Simulation summary

* Mo2SSe2Te in P3m1, No. 156, ε_biax = -0.75% in the (0001) plane: LDA theoretical minimum direct band gap 1.305 eV
* ReSSe in P63mc, No. 186, P = 1 GPa: r²SCAN+D3(BJ) a 3.197 angstrom, cell parameter along the c axis 12.41 angstrom, calculated density 8.988 g/cc, nearest-neighbor distance averaged over all atoms 2.426 angstrom
* MoTi3Ge4 in R3, No. 146: PBEsol DOS near EF (about ±0.2 eV) 0.770 states/eV per atom
* HfWCoSi2 in I-4m2, No. 119, ε_biax = +3% in the (001) plane: PBEsol (001) out-of-plane strain -3.453 %